First-principles data

| formula | space group | system | theory | total magnetic moment per atom [μB per atom] |
|---|---|---|---|---|
| trigonal NiCoPd | No. 156 | (11-20) slab, 3.9 Å thick film | DFT-PBE | 1.06 |
| bcc Fe | Im-3m | (110) surface, 9.8 Å film | DFT-r2SCAN | 2.65 |
| monoclinic Cs2CrFeCl6 | No. 12 | - | vdW-DF | 0.72 |
| CoFe | Cmmm | (100) surface, 5.6 Å film | DFT-PBE | 2.34 |
| tetragonal Mn2ZnAl | No. 123 | - | revPBE | 1.30 |
| rhombohedral Bi2ScFeO6 | No. 146 | - | DFT-HSE06 | 0.50 |
| Co2Ni2Cu | - | (001) film, about 12 Å thick (on the ordered crystal's own axes), with Pt for the outermost Co | DFT-PBE | 0.58 |
| O1-CoO2 | - | nanosheet, 2-layer stack | rev-vdW-DF2 | 0.28 |